First-principles data

[PBEsol] C15 MgZn2 (Fd-3m): density = 5.380 g/cm³, mean distance to the nearest neighbour = 2.715 Å, lattice constant a = 7.261 Å, mean distance from the Zn site to its 6 nearest neighbours = 2.567 Å [measured: MgZn2 (η', distorted Ni2In (B8_2) type, P21/m): density = 4.34 g/cm³ (density from lattice constants, precipitate in Al-Zn-Mg alloy, electron diffraction)]
[r²SCAN] Hf2WCrN2 (P4mm): formation energy = -1.19 eV per atom
[GW (G0W0@PBE)] cubic diamond (C): calculated smallest direct gap = 7.321 eV [measured: smallest direct gap = 7.0 eV (diamond, approximate, optical spectrum threshold)]
[PBEsol] GdGa2AlO6 (R3), uniaxially strained by +1.5% along [0001], zero transverse strain: mean distance to the nearest neighbour = 1.952 Å, shortest distance from Gd to its first shell of neighbours = 2.208 Å, longest distance from Gd to its first shell of neighbours = 2.471 Å
[r²SCAN] Pt2Mo-type VNi2 (Immm), [100] axis strained uniaxially by +4.5%: density of states within about 0.2 eV of the Fermi level = 0.831 states/eV per atom, mean Fermi velocity = 3.206 10⁵ m/s
[r²SCAN] ε-Fe, strained +2.25% in shear between [1-100] and [11-20]: calculated band gap = 0.00 eV [measured: unstrained Fe (phase not stated): band gap = 0 eV (a metal, no gap)]
[MACE-MPA-0 (machine-learned potential)] Fe3Cu3Sb2 (P-4m2): elastic constant C44 = 48.64 GPa
[PBE+D3(BJ)] HfPtSe4 (P2/m) (remark: without LO-TO splitting): highest zone-center phonon frequency = 224 cm⁻¹
[PET-OMAD-S (machine-learned potential)] WMoN2 (P3m1), +1.5% (10-10) biaxial strain: energy relative to the unstrained cell = 6.245 meV/atom, mean in-plane stress, positive in tension = 6.318 GPa
[PET-OMAD-S (machine-learned potential)] CaN2 (I4/mmm): lowest optical phonon at the zone centre (negative if imaginary) = 283.6 cm⁻¹
[r²SCAN] CaSrRu2O6 (Imm2): calculated band gap = 0.00 eV
[MACE-MPA-0 (machine-learned potential)] Ga2Al2N3P (Cm): bulk modulus = 121 GPa